At the GGA-PBEsol level, a neutral vacancy on the P sublattice (V(P)) (next to 2 Nb and 4 Ta) in TaNbMoP₃ (Amm2, no. 38) (supercell of 30 atoms) shows a mean density of states in a window of roughly ±0.4 eV centred on EF of 0.419 states/eV per atom. According to GGA-PBEsol, neutral antisite Pd on the Zn sublattice (Pd(Zn)) in Pd₂AuZn (P4/mmm, no. 123) (supercell of 32 atoms) has a mean density of states in a window of roughly ±0.4 eV centred on EF of 0.366 states/eV per atom. According to r²SCAN, neutral antisite Pd on the In sublattice (Pd(In)) in PdCu₂In (P4/mmm, no. 123) (supercell of 32 atoms) has a mean density of states in a window of roughly ±0.4 eV centred on EF of 0.323 states/eV per atom. At the vdW-DF2 level, Y₅Si₃ (P6₃/mcm, no. 193) shows a mean density of states in a window of roughly ±0.4 eV centred on EF of 0.649 states/eV per atom. According to HSE, ZrTiSn (P4/nmm) has a mean density of states in a window of roughly ±0.4 eV centred on EF of 0.685 states/eV per atom. At the r²SCAN level, Ge at the Co position (Ge(Co)) in TiCo (Pm3̄m, no. 221) (substitution level 1/16) shows a mean density of states in a window of roughly ±0.4 eV centred on EF of 0.678 states/eV per atom, a near-EF spin polarization of 63.69 %, a total spin magnetic moment of the cell of 14.85 μB and a maximum site-projected spin moment of 1.378 μB. According to DFT-LDA, a neutral vacancy on the Co sublattice (V(Co)) (site 1 of 6) in Ta₂NbMoCo₁₂ (C2, no. 5) (supercell of 32 atoms) has a mean density of states in a window of roughly ±0.4 eV centred on EF of 1.082 states/eV per atom. According to r²SCAN, Zr at the Sc position (Zr(Sc)) (15-fold site) in Sc₅Si₃ (P6₃/mcm, no. 193) (substitution level 1/20) has a mean density of states in a window of roughly ±0.4 eV centred on EF of 0.596 states/eV per atom.